Formula, Space group, Method, Result
KPdHCl6, P-1, r²SCAN+rVV10, average QTAIM charge of K 0.89 e; average QTAIM charge of Pd 1.03 e; average QTAIM charge of H 0.43 e; average QTAIM charge of Cl -0.39 e
F4MgMn, #8, r²SCAN+U, cell volume per atom 11.4 Å³ per atom
Au5Ga4Sr2, #69, r²SCAN, first-neighbor distance r(Au–Ga) 2.55 Å; first-neighbor distance r(Sr–Au) 3.44 Å
Al3PtRh2Zr3, #189, r²SCAN, first-neighbor distance r(Pt–Al) 2.56 Å; first-neighbor distance r(Rh–Al) 2.68 Å; first-neighbor distance r(Zr–Rh) 2.80 Å